DFT results

When AuSnSb in F-43m is calculated with OFR2, the formation energy per atom is 0.00 eV per atom.
We ran HSE06 hybrid DFT on Ge2Bi2S5 in P-3m1 and found that its calculated lowest direct bandgap is 1.055 eV and its median of the energy distribution of optical transitions is 3.193 eV.
We ran r2SCAN meta-GGA on Ta3B2 in P4/mbm and found that its DOS near E_F (about ±0.2 eV) is 0.238 states/eV per atom.
We ran HSE06 hybrid DFT on Ba2GeS3 in C2/c (fixed Sr2GeS3 cell) and found that its calculated lowest direct bandgap is 2.627 eV and its median of the energy distribution of optical transitions is 5.720 eV.
When Cs4IrS4 in C2/m (under uniaxial strain of +1.5% in the [100] direction) is calculated with HSE06 hybrid DFT (remark: not the ground state), the a-axis lattice constant is 11.44 Å, the length of lattice vector b is 7.996 Å, the c-axis length is 7.363 Å, the crystal density is 4.293 g/cc, the average nearest-neighbor distance ⟨d_NN⟩ is 2.822 Å and the shortest Cs–neighbor distance in the first coordination shell is 3.463 Å.
When RbKLiP in P21/m is calculated with SevenNet-l3i5 (machine-learned potential), the lowest zone-center optical phonon frequency (negative if imaginary) is 53.11 cm-1.
We ran MACE-MPA-0 (machine-learned potential) on CsRbAuBr4 in Pmmm and found that its Voigt–Reuss–Hill shear modulus is 4.09 GPa, its Young's modulus (Voigt–Reuss–Hill average) is 10.37 GPa, its Poisson's ratio from the Hill-averaged bulk and shear moduli is 0.268, its longitudinal sound velocity v_l (polycrystalline) is 1.792 km s⁻¹, its polycrystalline shear wave velocity is 1.008 km s⁻¹ and its θ_D from elastic constants is 95.06 K.
We ran r2SCAN+D3(BJ) on PBr2 in P-1 and found that its crystal density is 3.407 g/cc, its average nearest-neighbor distance ⟨d_NN⟩ is 2.241 Å, its a-axis lattice constant is 4.372 Å, its length of lattice vector b is 6.749 Å, its c-axis length is 6.774 Å and its average distance from the Br site to its first coordination shell is 2.241 Å.
We ran HSE06 hybrid DFT on Ti2Al3InN6 in P1 and found that its calculated lowest direct bandgap is 1.042 eV.
When Ti2TaC in P63/mmc (at 5 GPa) is calculated with AM05, the DOS near E_F (about ±0.2 eV) is 0.915 states/eV per atom.
When Ta2Co in I4/mcm (+2% biaxial strain parallel to (110), zero out-of-plane strain) is calculated with r2SCAN meta-GGA (remark: doubtful: the average over energy may be far from the value at the Fermi level itself, and can even change the other way), the DOS near E_F (about ±0.2 eV) is 0.904 states/eV per atom.
We ran TM on WCo2 in Fd-3m (spins alternating (001) planes) (remark: doubtful: the run may have ended in a false, metastable or unconverged electronic or spin state) and found that its DOS near E_F (about ±0.2 eV) is 1.555 states/eV per atom, its spin polarization near E_F is -12.83 % and its maximum local spin moment is 0.283 μ_B.
We ran r2SCAN+rVV10 on RhSBr in P3m1 and found that its elastic stiffness c33 is 33.23 GPa, its elastic stiffness c44 is 8.28 GPa and its Poisson's ratio from the Hill-averaged bulk and shear moduli is 0.281.
When BaIr in Cmcm is calculated with MACE-MPA-0 (machine-learned potential), the average volume per atom is 31.5 Å³ per atom.
When BC8 silicon (under uniaxial strain of -3% in the [110] direction) is calculated with PET-OMAD-S (machine-learned potential), the strain energy is 5.310 meV atom⁻¹ and the longitudinal stress in uniaxial tension (+) or compression (−) is -3.155 GPa.
We ran rev-vdW-DF2 on Hf3S5Te in P3m1 (shear strain of +3% between the [11-20] and [0001] directions) and found that its calculated band gap E_g is 0.00 eV.